Simulation summary

α-cristobalite SiO2(101) with 4.9 single silanols per nm², reaction Sn-O-H* + ZnEt2 → Sn-O-ZnEt* + C2H6 (next cycle's ligand exchange; following O-H* + SnCl4 → O-SnCl3* + HCl and then O-SnCl3* + H2O → O-SnCl2(OH)* + HCl and then O-SnCl2(OH)* + H2O → O-SnCl(OH)2* + HCl and then O-SnCl(OH)2* + H2O → O-Sn(OH)3* + HCl; the grafted Sn is bonded to one O and one OH of the surface), 1.63 nm² cell / transition-state theory on RPBE//r²SCAN+rVV10 (remark: r2SCAN+rVV10 missed its lab check on barriers; the starting surface has a lower form) / log10 reaction rate (s⁻¹ per free site, from the gas, 1 Torr, 100 °C): -9.5 / log10 reaction rate (s⁻¹ per free site, from the gas, 1 Torr, 200 °C): -7.3 / log10 reaction rate (s⁻¹ per free site, from the gas, 1 Torr, 300 °C): -5.9 / log10 reaction rate (s⁻¹ per free site, from the gas, 1 Torr, 400 °C): -4.8
In-Ga-Zn oxide (amorphous, 2:1:3 metal atomic ratio), O atom (bonded to 1 Ga and 3 Zn; 3.04 Å from the defect) at an O vacancy (charge 0; the missing O was bonded to 2 In, 1 Ga and 1 Zn; nearest metals In at 2.3 Å, In at 2.4 Å, Zn at 2.5 Å, Ga at 3.0 Å and Zn at 3.2 Å) / LAK on r²SCAN geometries (remark: such values missed their lab check; a learned potential made the glass) / NQCC C_Q for ¹⁷O: -3.28 MHz
AlN (aluminum nitride), hafnium atom occupying an aluminum lattice site complexed with a hafnium atom occupying an aluminum lattice site, charge -1, spin 1/2, about Cs symmetry / DD-PBE0 on HSE06 geometries / sum of Al atomic spin populations: 0.23 electrons / sum of Hf atomic spin populations: 0.50 electrons / sum of N atomic spin populations: 0.27 electrons
elementary step SiH₂Cl₂* → SiHCl₂* + H* on the Ni/Si-terminated NiSi(111) surface precovered by 1.3 iPr-amd nm⁻², 1.54 nm² cell, iPr-amd: N,N'-diisopropylacetamidinate / rev-vdW-DF2 (remark: not checked against measurements) / ΔrE for separately adsorbed species: -1.05 eV
a-InZnO (In:Zn = 2:1), Zn atom (bonded to 4 O at 1.98 to 2.12 Å), defect-free, quenched sample 6 / LAK on r²SCAN geometries (remark: such values missed their lab check; a learned potential made the glass) / C_Q (e²qQ/h) of ⁶⁷Zn: -17.6 MHz
monoclinic zirconium oxide, vacant oxygen site complexed with a calcium atom occupying a zirconium lattice site, charge +1, spin 1/2, on the O site with 3 Zr at a mean 2.09 Å, about C1 symmetry, nucleus: Zr with 7 O at 2.05 to 2.25 Å, 2.25 Å from the atom with the most spin / DFT-HSE06 (remark: this charge is never the stable one; the isotropic part is numerically unsure by about 3 MHz; the isotropic part lacks core polarization) / ⁹¹Zr isotropic hyperfine coupling constant: 9.93 MHz
bixbyite yttrium(III) oxide, zirconium atom occupying an yttrium lattice site, on the Y site with 6 O neighbours at a mean 2.28 Å, net spin 0 μB at charge +1 and 1 μB at charge 0, in a metastable form at charge +1 / HISS (remark: such values missed their lab check) / vertical photoionisation energy for electron release from charge state 0: 1.92 eV
amorphous HfO2 with 6.7 OH per nm², recoil ejection of OH from the surface, kick along the outward normal to the group OH as a whole, which has 2 O-Hf bonds to the surface and whose O lies 1.41 Å below the highest atom, 1.19 nm² cell at 0 K, one trajectory after a recoil of 8.147 eV / r²SCAN molecular dynamics (remark: a learned potential made the glass) / kinetic energy of the OH centre-of-mass motion normal to the surface after 5.73 fs: 7.02 eV / kinetic energy of the OH centre-of-mass motion normal to the surface after 12.15 fs: 5.15 eV / kinetic energy of the OH centre-of-mass motion normal to the surface after 18.32 fs: 3.91 eV / kinetic energy of the OH centre-of-mass motion normal to the surface after 26.68 fs: 2.86 eV / kinetic energy of the OH centre-of-mass motion normal to the surface after 37.16 fs: 2.01 eV / kinetic energy of the OH centre-of-mass motion normal to the surface after 47.66 fs: 1.67 eV
phosphorus at the coincidence-lattice interface between Cu(111) and the C-terminated (-1-1-1) face of cubic 3C-SiC, one solute atom per 0.72 nm², matched at 13:9 surface cells, rotated by 13.9°, SiC strained by -1.4% and -1.4% / RPBE (remark: the same calculation in r2SCAN missed its lab check; an idealized interface, with no sites tried inside the SiC; includes a transfer of charge that parted faces wouldn't have) / change in Griffith work of interfacial separation per solute atom (Rice-Wang, negative if embrittling), solute on the SiC fracture surface: -0.86 eV
short-circuited metal/ferroelectric/metal stack of wurtzite Al₀.₆₇Sc₀.₃₃N (0001) on Pt(111), topped by Au(111), 8 cation planes thick, ordered alloy with zigzag chains of the rarer cation, fcc Pt and fcc Au strained to fit the film, abrupt single-domain model, polarized away from the top interface / RPBE on r²SCAN+rVV10 geometries (remark: not checked against measurements) / E⊥ in the film (normal to the film plane, negative if opposing P): -0.9 MV/cm
rutile (titania), silver atom occupying a titanium lattice site, charge -2, spin 1/2, about C2h symmetry, nucleus: O with 2 Ti at 1.85 Å and 1 Ag at 2.12 Å, 2.12 Å from the atom with the most spin, mean of 2 alike / DD-PBE0 on HSE06 geometries / ¹⁷O Fermi contact term: -36.6 MHz / anisotropic part b of the ¹⁷O hyperfine interaction (A∥ = a_iso + 2b): -6.94 MHz / ¹⁷O quadrupole coupling constant: -2.69 MHz / integrated spin magnetization in the atom's Voronoi volume: 0.044 electrons
bare Si0.5Ge0.5(100), with buckled dimers (p(2×2)), F atom (bonded to Si of the surface; F-surface Si 1.61 Å) of reacted ClF3 (split into Cl (on Ge) and 3 × F (on Si)), coverage 0.82 per nm² / HSE06 ΔSCF on r²SCAN+rVV10 geometries (remark: one random arrangement of the alloy; other products may be lower) / BE(F 1s) relative to E_vac of the surface prior to adsorption (single-line experimental calibration): 689.72 eV